First-principles data

OH-terminated α-cristobalite SiO2(101) with 4.9 single Si-OH groups per nm², band of the bend of OH bonded to Si (mixed with the Si-O stretch of OH bonded to Si; motion of the slab's own bonds; 2 modes per cell) at the reacting site before the step O-H* + SiMe2(NMe2)2 → O-SiMe(NMe2)2* + CH4, lateral cell size 1.6 nm²
functional: rev-vdW-DF2
remark: not checked against measurements
IR intensity per cell from the dynamic dipole normal to the surface: 27 km/mol